1. Cu<sub>2</sub>CrO<sub>2</sub> (P-3m1): DFT (PBEsol) (remark: not the ground state) formation energy -1.06 eV/atom
2. BaCu2SiS4 (I-42m), on the lattice of SrCu2SiS4: DFT (PBEsol) calculated minimum direct energy gap 1.114 eV
3. MgPtAgIn (F-43m), on the lattice of MgPtCuIn: DFT (PBEsol) (remark: doubtful: two programs disagree under PBEsol) resistivity ρ at 300 K 5.7 uOhm cm
4. Na2Pd3Se4 (Fmmm): rMS-RPBEl electron effective mass 0.45 m0
5. AuCu3 (Pmm2): DFT (PBEsol) calculated density 12.44 g/cc, average nearest-neighbor distance 2.568 Å, unit-cell parameter a 2.683 Å, unit-cell parameter b 4.264 Å, unit cell dimension c 4.523 Å, average nearest-neighbor distance at the 12-coordinate Cu site 2.632 Å
6. CaCu<sub>2</sub>Se<sub>2</sub> (P-3m1): DFT (PBEsol) C<sub>44</sub> -3.27 GPa
7. VWSe2Te2 (P-6m2): r2SCAN+rVV10+SOC magnetic moment 0.17 μB/atom
8. TaRuIrCo (Pmmm): LAK cell volume per atom 14.3 Å³/atom